thermal ALD of Rh on Rh(111) from RhH(CO)4, then O2 (doses: 10 Pa for 2 s then 100 Pa for 10 s, with 5 s purges) was studied in a mean-field microkinetic model on optB88-vdW//rev-vdW-DF2 (worse than guessing on published processes) (remark: this model missed its lab check; the model has no sink for the precursor's carbon, so any that stays limits growth; no sign that the precursor is stable), where its upper edge of the ALD window within the scanned range of 50 to 400 °C equals 50 °C.